r2SCAN+rVV10 gives the reaction O-H* + Ta(OEt)5 → O-Ta(OEt)4* + EtOH (first ligand exchange) on α-cristobalite SiO2(101) with 4.9 single silanols per nm² (1.63 nm² cell) (remark: charges from the smooth valence density) a Bader charge on the reacting Ta atom in the transition state of 2.94 e. rev-vdW-DF2 gives adsorbed H2O on Mo(321) with preadsorbed (CH3)3CN at 3.0 per nm² (periodic surface cell of 1.67 square nanometres) (remark: the layer rearranges into a lower form than its reference; the search may have missed a lower arrangement of the layer) a net Bader charge of the adsorbate of -0.05 e, a ΔΦ_ads of -0.04 eV and a maximum harmonic vibrational wavenumber of the adsorbate of 3559 cm⁻¹. HSE06 gives the B–C complex (B_Si–C_Si) in 3C-silicon carbide (3C polytype, charge 0, spin 1/2, about Cs symmetry, nucleus: Si with 4 C at 1.87 to 1.91 Å, 1.91 Å from the atom with the most spin, mean of 2 alike) (remark: the isotropic part lacks core polarization) a ²⁹Si a_iso of 30.5 MHz and an anisotropic part b of the silicon-29 hyperfine interaction (where A∥ = a + 2b) of 0.87 MHz. ωB97M-V/SMD//B3LYP-D4 predicts that the third intermediate in the aqueous oxidation of the Ge-Si bond of Ge(OH)3-SiH3 (a cluster model of SiGe) by H2O2 with HCl (3 further explicit waters, etchant at 1 mol/L, its parts already together, multistep oxidation; at this point: with the bond broken and nothing in its place) has an intrinsic atomic orbital (IAO) charge on the Ge center of 0.92 e and an IAO charge on the leaving Si of 1.02 e. HSE06 on r2SCAN geometries gives an H on metal at an O vacancy holding one H (charge -1; with two electrons trapped on metals) in amorphous In-Ga-Zn oxide (In:Ga:Zn = 4:2:3) (remark: such values missed their lab check, which had only other elements; a learned potential made the glass; most sites may ionize in a larger cell; some sites include a lasting rearrangement of the glass; most sites are probably less stable than at charge +1) a size of the quadrupole coupling C_Q of ²H, mean over the 3 sites where it's bonded to 1 In and 1 Zn of 0.066 MHz. r2SCAN predicts that an O atom (neighbours Ga at 1.93 Å (which has 5 O), Zn at 1.97 Å (4 O), Ga at 1.98 Å (4 O), Zn at 2.08 Å (4 O); 2.44 Å from the defect) at interstitial H (charge -1; as H on metal; nearest metals Zn at 1.7 Å, Ga at 1.7 Å, Ga at 2.8 Å, Ga at 3.0 Å and Ga at 3.4 Å) in amorphous ternary oxide containing gallium and zinc in a mole ratio of 2 to 1 (remark: such values missed their lab check; a learned potential made the glass; usually not the lowest form at this charge) has an oxygen-17 quadrupolar coupling C_Q of 2.56 MHz and an electric field gradient asymmetry parameter of 0.57. HSE06 on r2SCAN geometries gives an added nickel atom in borosilicate glass with B:Si = 4:15 (charge state 0, averaged over cells) (remark: not checked against measurements; the glass is a bond-switching model) an overall barrier to travel 10 Å from the most stable position of 1.15 eV. r2SCAN ΔSCF on r2SCAN+rVV10 geometries gives a C atom (in C2H6In; bonded to 3 H and In; one of 2 alike) of the adsorbed product of the step InMe3 → InMe2* + Me* on clean wz-ZnO(10-10) surface (θ = 0.75 nm⁻²) (remark: its lab check passed, but had no case like this; the product may have lower forms) a binding energy Eb of the carbon 1s level with respect to the vacuum level of the surface without adsorbates (calibrated to one measured line) of 289.04 eV. optB88-vdW//rev-vdW-DF2 gives the reaction Al(CH3)2Cl* → Al(CH3)2* + Cl* on Al-terminated γ-TiAl(110) precovered with 8.8 CH3 per nm² (1.37 nm² cell) (remark: the same calculation in rev-vdW-DF2 missed its lab check on clean surfaces' barriers; the layer has a lower arrangement that the search missed; the barrier may be too high, as the path starts above the reactants' lowest state; the saddle has no imaginary mode on a rigid slab; the surface itself rearranges; counts from the reactant's rearranged layer; the top may be too high, as its layer is in a higher form than the reactant's; the search may have missed a lower arrangement of the layer; may include a further rebuilding of the surface; the layer is metastable) a transition-state energy relative to the gas-phase reactant of 1.13 eV. BEEF-vdW on rev-vdW-DF2 geometries gives an ordered monolayer of the carboxylic acid C11H5F17O2 (R-COOH → RCOO* + ½ H2, R = 1H,1H,2H,2H-perfluorodecyl) on bare Co(0001) (3.81 molecules per nm², 2 per cell) (remark: this kind of calculation missed its lab check; such changes were mostly too negative) an overlayer-induced change in work function ΔW of 0.87 eV. RPBE on rescaled r2SCAN geometries gives a suspended (10-10)-oriented film, 1.2 nm in thickness, of TaSi2 (tantalum disilicide) [P6_222] (17-layer slab, Si-terminated on both sides, outermost Si–Si interlayer spacing 0.66 Å before relaxation) an electronic density of states at the Fermi energy, N(EF) of 0.565 states/(eV atom). r2SCAN+rVV10 predicts that the etch step *ZrF4 + HCl(g) → *ZrF4-Cl + H (on 1 O), where Cl is shared with Zr (HCl splitting its H-Cl bond) on fluorinated monoclinic ZrO2(-111) carrying 18.0 F per square nanometre (one Zr whose initial neighbour distances are O 1.97, O 1.99, O 2.24, F 2.02, F 2.07, F 2.16, F 2.36 Å, in a 1.33 nm² cell) (remark: the surface is metastable, as it has a lower form) has a zero-point energy correction to the adsorption energy prior to reaction of 0.06 eV. binary-encounter-Bethe (BEB) theory on Hartree-Fock orbitals with an ωB97M-V threshold predicts that gaseous GeCl(NH2)3 (name: triaminochlorogermane) (remark: this method missed its lab check) has a peak electron-impact total ionization cross section (TICS) of 13.3 Å². r2SCAN+rVV10 on r2SCAN geometries gives iridium interstitial in amorphous Zr2Al2O7 (charge state 0, averaged over cells) (remark: not checked against measurements; a learned potential made the glass) an overall barrier to travel 10 Å from the most stable position of 2.37 eV. rev-vdW-DF2 on r2SCAN+rVV10 geometries gives the reaction Al-O + HCl → Al-Cl + H-O of one molecule with one Al-O bond in amorphous Al3O3N (at one 1.76 Å bond picked as typical, with the attacked Al bonded to 2 O and 2 N, and the leaving O to 3 Al at angles of 93° and 137° to the bond) (remark: not checked against measurements; a learned potential made the glass; the search is unsure in glasses with a metal) an encounter complex energy relative to the infinitely separated molecule and glass of 3.57 eV. r2SCAN predicts that a Ga atom (bonded to 4 O; 3.94 Å from the defect) (the higher in coupling of 2 such) at an O vacancy (charge +2; the missing O was bonded to 3 Ga; nearest metals Ga at 2.1 Å, Ga at 2.6 Å, Ga at 2.7 Å, Ga at 2.9 Å and Ga at 3.8 Å) in amorphous Ga-Zn oxide (Ga:Zn = 5:1) (remark: such values missed their lab check; a learned potential made the glass; includes a lasting rearrangement of the glass) has a C_Q(⁷¹Ga) of 23.6 MHz and an electric field gradient asymmetry parameter of 0.34. r2SCAN+rVV10//rev-vdW-DF2 gives the reaction Al(CH3)3* → Al(CH3)2* + CH3* on Ru(10-15) precovered with 1.8 acac per nm² (1.69 nm² cell, acac: acetylacetonate) (remark: the same calculation in rev-vdW-DF2 missed its lab check on clean surfaces' barriers) an activation energy (Ea) relative to the adsorbed reactant state of 0.06 eV and a transition-state energy relative to the gas-phase reactant of -3.03 eV. ωB97X-D3(BJ) predicts that the ligand-exchange pathway from MoH3Cl2 + SiH4 to MoH4Cl + SiH3Cl in the gas phase has a Mo-H distance (new bond, first product) of 1.64 angstrom, a MBO of the newly formed Mo–H bond in product 1 of 0.92, a net atomic charge of Mo in the first product by Hirshfeld partitioning of 0.52 e, a r_Si–Cl (new bond in product 2) of 2.05 angstrom, a second-product Mayer bond order for the newly created Si–Cl bond of 1.13 and a Hirshfeld charge of the silicon atom in the second product of 0.34 e. B2GP-PLYP-D3(BJ)//ωB97X-D3(BJ) gives the gas-phase ion-pair formation e⁻ + SbMe2(NEt2) → SbMe2⁻ + NEt2⁺ (rearranged) + e⁻ (remark: not checked against measurements) a thermodynamic threshold energy at 0 K of 6.49 eV. HSE06-D3(BJ)//r2SCAN+rVV10 predicts that the reaction ScI* + F* + HI(g) → ScI2* + HF(g) at a top Sc atom (originally bonded to 5 F) on five-coordinate site of ScF3(100) (in-plane supercell area: 1.62 nm2) (remark: not checked against measurements; a state may be metastable; includes a rearrangement of the surface) has a ΔE of ligand uptake of 0.05 eV. LAK on r2SCAN geometries gives BP (F-43m) with Sn on 3.12% of the B sites (1.3×10²¹ cm⁻³) (periodic array of neutral dopants, at the undoped r2SCAN lattice, no spin-orbit coupling) (remark: not checked against measurements) a Fermi level position above the CBM (pristine host, same electron density, compensating jellium) of 0.297 eV. PBEsol gives Ag substituting for Ru at the Σ3 (111)[1-10] symmetric tilt grain boundary in CsCl-type RuAl (1.62 solute atoms per nm²) (remark: not checked against measurements; the solute's site lies off the boundary plane) a segregation energy from the same sort of site in bulk RuAl (negative if bound) at the most stable site of 0.24 eV. PBEsol on HSE06 geometries predicts that the B–B complex (B_Mg–B_Mg) in MgO (magnesium oxide) (charge -1, spin 1/2, about C2v symmetry, nucleus: B with 2 O at 1.44 to 1.50 Å, 1 B at 1.55 Å and 1 Mg at 2.39 Å, part of the defect and with the most spin, mean of 2 alike) has a ¹¹B Fermi contact term A_iso of -0.26 MHz, a ¹¹B anisotropic hyperfine constant b (A∥ = a + 2b) of 25.2 MHz, a boron-11 quadrupole coupling constant (QCC) of -2.41 MHz and an integrated spin magnetization in the atom's Voronoi volume of 0.301 electrons. r2SCAN gives a Zn atom (bonded to 5 O; to 4 O without the defect; 3.70 Å from the defect) at an O vacancy holding one H (charge -1; as H on metal; the missing O was bonded to 1 Ga and 2 Zn; nearest metals Zn at 1.6 Å, Ga at 1.7 Å, Zn at 2.1 Å, Zn at 3.2 Å and Ga at 3.3 Å) in a-In–Ga–Zn–O with cation ratio In:Ga:Zn = 1:1:2 (remark: such values missed their lab check; a learned potential made the glass; it may ionize in a larger cell; metals trap two of the electrons, and in HSE06 such forms are almost never as stable as charge +1) a ⁶⁷Zn C_Q of 9.2 MHz and an electric field gradient asymmetry parameter of 0.32. transition-state theory on RPBE with PBEsol's prefactor gives an isolated Fe adatom at the B-type step (triangular microfacet) on Pd(111) (remark: the same calculation in r2SCAN+rVV10 missed its lab check on barriers; the adatom is metastable, as it's lower once it enters or rearranges the surface; the slab's magnetism may be an artefact; the prefactor is assumed, and may be tenfold off; only a scale, as the barrier is under 3 kT) a step-edge exchange rate per path for adatom descent at 25 °C of 2.2e+11 s⁻¹, a step-edge exchange rate per path for adatom descent at 100 °C of 3.8e+11 s⁻¹, a step-edge exchange rate per path for adatom descent at 250 °C of 7e+11 s⁻¹ and a step-edge exchange rate per path for adatom descent at 400 °C of 9.7e+11 s⁻¹. HISS predicts that Si on B's site in h-BN [P63/mmc] (net spin 0 μB at charge +1 and 1 μB at charge 0) (remark: one vibration describes it poorly; from an extrapolated curve; such barriers missed their lab check, and real ones can be far lower) has a classical electron-capture energy barrier from the crossing of the configuration-coordinate curves, initial charge +1 of 0.03 eV and a non-radiative electron-capture barrier by Marcus theory, starting from charge state +1 of 0.00 eV. ωB97M-V//ωB97X-D3(BJ) gives gaseous Pd(OH)(dmap) (name: (1-dimethylamino-2-propoxo)(hydroxo)palladium) a Pd 4d character of the excess-electron orbital in the relaxed anion of 50 %, an O 2p character of the excess-electron orbital in the relaxed anion of 18 %, a N 2p character of the excess-electron orbital in the relaxed anion of 8 %, a Pd 5s character of the excess-electron orbital in the relaxed anion of 7 %, a residual weight of the relaxed anion's extra-electron orbital after projecting out the occupied free-atom shells of 12 % and a root-mean-square (RMS) radius of the orbital occupied by the extra electron in the geometry-optimized anion of 1.8 angstrom. HISS predicts that H interstitial near the amorphous La2O3/amorphous SiO2 interface (distance to interface 1 = 3.1 Å, in a-La2O3, local coordination 1 La + 1 O at q = +1, 3 La at q = -1) (remark: one site in one model; a metastable level in HSE06; the H stays a proton, with its electrons on the stack's own atoms; the same calculation in HSE06 missed its lab check) has a trap energy ET − EV for the +1/0 transition, with respect to the a-La2O3 valence band of 4.58 eV and a trap energy ET − EV for the 0/-1 transition, with respect to the a-La2O3 valence band of 3.11 eV. DD-r2SCAN predicts that an Y vacancy (V_Y) in cubic yttrium oxide (6-coordinate Y site, mean Y–O bond length 2.28 Å, spin-only moments 0 μB (charge -1) and 1 μB (charge -2), charge -2 in a higher-lying local minimum) (remark: one charge is never the lowest (negative U); a lower electronic state was found; the carrier changes its orbital on the way; one vibration describes it poorly; the host also self-traps holes; such barriers missed their lab check, and real ones can be far lower) has a height of the crossing point above the initial-state minimum in the configuration coordinate diagram, hole capture at q = -2 of 0.30 eV and a Marcus barrier for valence-band hole capture by the -2 charge state of 0.15 eV. detailed balance with unit sticking on optB88-vdW//rev-vdW-DF2 predicts that RhCl(PF3)2 adsorbed on Rh(100) (remark: the same calculation in rev-vdW-DF2 missed its lab check on binding energies; a bond is so stretched that an adsorbate may be little more than its pieces; some starts fell apart, so it may be short-lived) has a log10 of the desorption rate constant in s⁻¹ at 200 °C of -24.5, a log10 of the desorption rate constant in s⁻¹ at 300 °C of -17.3 and a log10 of the desorption rate constant in s⁻¹ at 400 °C of -12.2. HSE06-D3(BJ)//r2SCAN+rVV10 gives the reaction CH3* + H* → CH4(g) (recombinative desorption) at facing atoms of two dimer rows (Si-CH3 and Si-H) on otherwise H-covered Si(001)-2×1 (2.36 nm² cell) (remark: r2SCAN+rVV10 missed its lab check on barriers) an activation energy of 3.01 eV and a ΔE‡_rev (adsorbed products → TS) of 1.04 eV. HSE06 gives N_Si in the vicinity of the SiO2/Si(001) interface (Si side of interface 2, 1.4 Å in, site bound to 4 Si) (remark: one site in one model; this method missed its lab check) a trap energy ET − EV for the +1/0 transition, referenced to the Si valence band of 0.17 eV, a trap depth below the Si conduction band, +1/0 transition of 0.96 eV, a trap energy ET − EV for the +1/0 transition, with respect to the a-SiO2 valence band of 4.03 eV, a thermodynamic transition level (+1/0), energy below the conduction band minimum of amorphous SiO2 of 3.44 eV, a trap energy ET − EV for the 0/-1 transition, referenced to the Si valence band of 0.93 eV and a trap depth below the Si conduction band, 0/-1 transition of 0.20 eV.